formula & theory & remark & static dielectric constant \\
\hline
glassy Sn15.4Si10.1In9.4O65.1 & DFT-r2SCAN & a learned potential made the glass & 11.2 \\
glassy La17.3Hf11.7Al8.7O62.3 & DFT-r2SCAN & a learned potential made the glass & 19.1 \\
glassy SiN:H (55 at.% Si, 8 at.% N and 37 at.% H, 1.890 g/cc) & DFT-r2SCAN & a learned potential made the glass & 9.87 \\
amorphous Ge31Se36S33 & DFT-r2SCAN & a learned potential made the glass & 6.84 \\
amorphous As20Te42S20Se18 & DFT-r2SCAN & a learned potential made the glass & 19.2 \\
glassy SiC0.053 (2.326 g/cc) & DFT-r2SCAN & a learned potential made the glass & 15.6 \\
glassy La25.9Hf13.9O46.9N13.2 & DFT-r2SCAN & a learned potential made the glass & 26.7 \\
amorphous Al56Si30P14 oxide & DFT-r2SCAN & a learned potential made the glass & 5.89 \\
glassy In20.9Zn10Zr5.2Ge4O59.8 & DFT-r2SCAN & a learned potential made the glass & 16.3 \\
glassy GaSbTeSe (atomic ratio Ga:Sb:Te:Se = 24:18:25:33) & DFT-r2SCAN & a learned potential made the glass & 18.4 \\
amorphous Ge32Se35Te33 & DFT-r2SCAN & a learned potential made the glass & 14.3 \\
amorphous Si43N42C15 at 2.741 g/cm³ & DFT-r2SCAN & a learned potential made the glass & 9.69 \\
amorphous Al76Ba14Hf10 oxide & DFT-r2SCAN & a learned potential made the glass & 10.2 \\
glassy Hf29Si2.7Lu2O66.3 & DFT-r2SCAN & a learned potential made the glass & 17.8 \\
glassy Sn28In4.2Zn2.8O65 & DFT-r2SCAN & a learned potential made the glass & 14.2 \\
glassy Hf20Si10.2Al3.7O66 & DFT-r2SCAN & a learned potential made the glass & 10.9 \\
glassy Sn23Zn6.4Hf6O64.5 & DFT-r2SCAN & a learned potential made the glass & 14.4 \\
glassy Al27B7.3Zr5.1Si3.4O34.3N22.9 & DFT-r2SCAN & a learned potential made the glass & 10.6 \\
amorphous Ge25Sb20Si7Te48 & DFT-r2SCAN & a learned potential made the glass & 30.3 \\
amorphous Y45Si29Zr26 oxide & DFT-r2SCAN & a learned potential made the glass & 15.4 \\
glassy Zn34.5Ge10.3O55.2 & DFT-r2SCAN & a learned potential made the glass & 11.9 \\
amorphous B44Si39P17 oxide & DFT-r2SCAN & a learned potential made the glass & 3.81 \\
glassy Hf22.4Al13.1O64.5 & DFT-r2SCAN & a learned potential made the glass & 15.6 \\
glassy Sn22.2Zn9.1Ge5.1O63.6 & DFT-r2SCAN & a learned potential made the glass & 14.2 \\